At the r2SCAN+rVV10 level, a free-standing (001) film of 12 cation layers cut from polar orthorhombic (Pca21) ZrO2 (polar axis c, 1×2 cell, with 1 × (O²⁻ added on the positive face and O²⁻ taken off on the negative face) per 53 Å² cell) (remark: not checked against measurements) shows a change from the bulk in the spacing between cation layers 4 and 5 (counted from the polarization's positive face) of -0.3 % and a change from the bulk in the spacing between cation layers 5 and 6 (counted from the polarization's positive face) of -0.3 %.